Calculated properties

- initially bare α-MoO3(010), after adsorbing 1.5 HCl per nm², 1.29 nm² cell: r²SCAN+rVV10 (remark: from a provisional projection; the slab may be too thin) average H–Cl ICOHP of added H bonded to 1 Cl -7.81 eV, mean H-Cl bond order (ICOBI) for added H bonded to 1 Cl 0.89